Calculations on a surface Si atom (bonded to 3 Si, and to Zr of the adsorbate; level with the adsorbate-free surface's top heavy atom) beside the adsorbed product of the step Si-H* + ZrCl4 → Si-ZrCl3* + HCl on 2×1-reconstructed Si(100) slab with both atoms of every dimer singly H-terminated (at a coverage of 0.85/nm²) with r²SCAN+rVV10 (remark: the product may have lower forms) yield a lower end of the Si–Si bond-length range of 2.36 Å, a largest bonded Si–Si distance of 2.43 Å and a Si–Zr(ads) bond length of 2.68 Å.